First-principles data

Task: estimate the DFT-HSE06 result for the intermetallic Rh7Ni2(10-10) surface (space group P-31m) (film 7.9 angstroms in thickness).
Answer: density of states within about 0.2 eV of the Fermi level 0.521 states/eV per atom, spin polarisation near the Fermi level -47.47 % and largest spin moment on one atom 1.468 μB